Computed values

- Ir3RhIn4 [I4/mmm], neutral Rh-on-In antisite, 32-atom cell: r2SCAN+SOC DOS near EF (about ±0.4 eV) 0.499 states/eV per atom
- triclinic Sn₂GeSi₁₁ [P1]: GAM DOS near EF (about ±0.4 eV) 0.125 states/eV per atom
- CrB-type yttrium monosilicide, In on the Si site (In_Si), 1/16 substitution: DFT (PBEsol) DOS near EF (about ±0.4 eV) 0.561 states/eV per atom
- rhombohedral Y₈Sb₃PTe₄ [R-3m], Pb on the Sb site (Pb_Sb), 1/6 substitution: DFT (PBEsol) DOS near EF (about ±0.4 eV) 0.376 states/eV per atom
- orthorhombic Ni₅Pt₂Fe [Cmmm]: rev-vdW-DF2 DOS near EF (about ±0.4 eV) 1.309 states/eV per atom, degree of spin polarisation around EF -35.79 %, highest spin magnetic moment among all atomic sites 2.828 μB
- orthorhombic Al₅Ni₃Ru₂ [Cmmm]: DFT (PBEsol) DOS near EF (about ±0.4 eV) 0.442 states/eV per atom
- orthorhombic SnCuCa [Pnma], neutral Ca self-interstitial (Caᵢ), periodic cell with 24 atoms: OFR2 DOS near EF (about ±0.4 eV) 0.443 states/eV per atom
- WAs2 [C2/m], Br substituting for As (6-fold site), 8.33% Br: DFT (PBEsol) DOS near EF (about ±0.4 eV) 0.501 states/eV per atom